compound  space group  lab value  method  remark  result
ordered Ba₀.₈Sr₀.₂Te  R-3m, #166  -  r2SCAN+rVV10  -  phonon cutoff frequency 151 1/cm; maximum longitudinal phonon frequency at the Gamma point 151 1/cm; arithmetic mean of the phonon frequencies 85 1/cm; Debye temperature from the mean phonon frequency 163 K; widest gap in the phonon density of states 0 1/cm; energy of zero-point lattice vibrations 15.8 meV atom⁻¹
ZnTe  P6₃mc, #186  ZnTe (phase not stated): zone-centre LO phonon 210 cm⁻¹ (20 K, fluorescence and absorption); ZnTe (zincblende, F-43m): Debye temperature 223 K (from elastic constants, low-temperature limit)  r2SCAN+rVV10  -  phonon cutoff frequency 208 1/cm; maximum longitudinal phonon frequency at the Gamma point 208 1/cm; arithmetic mean of the phonon frequencies 129 1/cm; Debye temperature from the mean phonon frequency 247 K; widest gap in the phonon density of states 18 1/cm; energy of zero-point lattice vibrations 23.9 meV atom⁻¹
Ca₃Zn₂P₄  C2/m, #12  -  DFT-r2SCAN  may be too low, without LO-TO splitting  phonon cutoff frequency 429 1/cm
KCa(NH₂)₃  P2₁/c, #14  -  DFT-r2SCAN  -  phonon cutoff frequency 3481 1/cm; arithmetic mean of the phonon frequencies 982 1/cm; Debye temperature from the mean phonon frequency 1884 K; widest gap in the phonon density of states 1813 1/cm; energy of zero-point lattice vibrations 182.7 meV atom⁻¹; mass-specific isochoric heat capacity at 298 K 1.29 kJ/(kg K)
La₃Bi₅O₁₂  I-43m, #217  -  DFT-r2SCAN  -  phonon cutoff frequency 646 1/cm; maximum longitudinal phonon frequency at the Gamma point 631 1/cm; arithmetic mean of the phonon frequencies 266 1/cm; Debye temperature from the mean phonon frequency 510 K; widest gap in the phonon density of states 16 1/cm; energy of zero-point lattice vibrations 49.4 meV atom⁻¹
Ca₃Sc₂(SeO₃)₆  R-3c, #167  -  DFT-r2SCAN  -  phonon cutoff frequency 869 1/cm; maximum longitudinal phonon frequency at the Gamma point 869 1/cm; arithmetic mean of the phonon frequencies 356 1/cm; Debye temperature from the mean phonon frequency 683 K; widest gap in the phonon density of states 93 1/cm; energy of zero-point lattice vibrations 66.2 meV atom⁻¹
Sr₂LaCoMnO₇  Cm, #8  -  r2SCAN+U  may be too low, without LO-TO splitting  phonon cutoff frequency 671 1/cm
ordered AlAs₀.₅P₀.₅  P-4m2, #115  -  DFT-r2SCAN  -  phonon cutoff frequency 462 1/cm; maximum longitudinal phonon frequency at the Gamma point 462 1/cm; arithmetic mean of the phonon frequencies 273 1/cm; Debye temperature from the mean phonon frequency 524 K; widest gap in the phonon density of states 48 1/cm; energy of zero-point lattice vibrations 50.8 meV atom⁻¹
calcite (CaCO₃)  -  Debye temperature 494.5 K (calcite, single crystal, 298 K, from elastic constants, Hill average from single-crystal elastic constants, ultrasonic pulse)  DFT-r2SCAN  -  phonon cutoff frequency 1560 1/cm; maximum longitudinal phonon frequency at the Gamma point 1560 1/cm; arithmetic mean of the phonon frequencies 543 1/cm; Debye temperature from the mean phonon frequency 1042 K; widest gap in the phonon density of states 315 1/cm; energy of zero-point lattice vibrations 101.0 meV atom⁻¹
Ba3Pt2ZrO9  P63/mmc  -  DFT-r2SCAN  -  phonon cutoff frequency 810 1/cm; arithmetic mean of the phonon frequencies 308 1/cm; Debye temperature from the mean phonon frequency 591 K; widest gap in the phonon density of states 58 1/cm; energy of zero-point lattice vibrations 57.3 meV atom⁻¹; mass-specific isochoric heat capacity at 298 K 0.291 kJ/(kg K)
CoIn₂O₄  Fd-3m, #227  -  r2SCAN+U  -  phonon cutoff frequency 598 1/cm; arithmetic mean of the phonon frequencies 322 1/cm; Debye temperature from the mean phonon frequency 618 K; widest gap in the phonon density of states 26 1/cm; energy of zero-point lattice vibrations 59.9 meV atom⁻¹; mass-specific isochoric heat capacity at 298 K 0.397 kJ/(kg K)
Ba3ThSe7  Imm2  -  r2SCAN+rVV10  -  phonon cutoff frequency 279 1/cm; maximum longitudinal phonon frequency at the Gamma point 275 1/cm; arithmetic mean of the phonon frequencies 113 1/cm; Debye temperature from the mean phonon frequency 216 K; widest gap in the phonon density of states 76 1/cm; energy of zero-point lattice vibrations 21.0 meV atom⁻¹
ZnGa2Te2Se2  P1  -  r2SCAN+rVV10  -  phonon cutoff frequency 259 1/cm; maximum longitudinal phonon frequency at the Gamma point 259 1/cm; arithmetic mean of the phonon frequencies 144 1/cm; Debye temperature from the mean phonon frequency 276 K; widest gap in the phonon density of states 0 1/cm; energy of zero-point lattice vibrations 26.7 meV atom⁻¹
Na₆MnTe₄  P6₃mc, #186  -  r2SCAN+rVV10  -  phonon cutoff frequency 219 1/cm; maximum longitudinal phonon frequency at the Gamma point 219 1/cm; arithmetic mean of the phonon frequencies 117 1/cm; Debye temperature from the mean phonon frequency 225 K; widest gap in the phonon density of states 13 1/cm; energy of zero-point lattice vibrations 21.8 meV atom⁻¹
mawsonite Cu₆Fe₂SnS₈  -  -  DFT-r2SCAN  may be too low, without LO-TO splitting  phonon cutoff frequency 374 1/cm
Sn₂H₃CPO₃Cl₂  P-1, #2  -  r2SCAN+rVV10  -  phonon cutoff frequency 3135 1/cm; arithmetic mean of the phonon frequencies 666 1/cm; Debye temperature from the mean phonon frequency 1278 K; widest gap in the phonon density of states 1590 1/cm; energy of zero-point lattice vibrations 123.9 meV atom⁻¹; mass-specific isochoric heat capacity at 298 K 0.478 kJ/(kg K)